We ran HSE06 hybrid DFT on LaTlP2S6 (No. 14) and found that its computed E_gap is 3.63 eV. When Al3PdNb2 (No. 194) is calculated with r2SCAN meta-GGA, the shear modulus is 108 GPa and the E-modulus is 267 GPa. When CrAl20Y11O48 (No. 22) is calculated with r2SCAN meta-GGA (remark: the magnetic order is undecided), the maximum local moment m_max is 2.60 Bohr magnetons, the saturation magnetization is 0.04 T and the ferromagnetic stabilization energy relative to the lowest competing magnetic order is 0.0 meV per magnetic atom. We ran a search for surface states (r²SCAN+rVV10, from the crystal's gap and with no slab) on SnZnCuAgTe4 (No. 82) (remark: with no slab calculated) and found that its surface band gap (semilocal DFT) is 0.00 eV. When Rh6CaGeAs3 (No. 187) is calculated with r2SCAN meta-GGA, the cell volume per atom is 15.5 Å³/atom. When Al6Os (No. 63) is calculated with r2SCAN meta-GGA, the minimum swap energy ΔE_swap over pairs of unlike atoms is 1.59 eV. When Ba2Mg17 (R-3m) is calculated with r2SCAN meta-GGA, the computed E_gap is 0.00 eV. We ran r2SCAN meta-GGA on InLu3N2 (No. 194) and found that its crystallographic density Dx is 10.74 g/cm³, its ΔE vs. competing phases is 24 meV per atom, its energy of cohesion is 5.68 eV atom⁻¹ and its DOS(EF) is 0.29 per eV per atom.